* CsAuSe2O8 [C2/m], Au-197 Moessbauer spectrometry: DFT (r2SCAN) quadrupole splitting (Au) -0.53 mm/s, field gradient Vzz (Au) -5.02 ×10²¹ V/m², field gradient's asymmetry (Au) 0.03
* AlIn2Au4Ba2 [I4/mmm]: DFT (r2SCAN) quadrupole coupling size (Au) 362 MHz, highest NQR line (Au) 183 MHz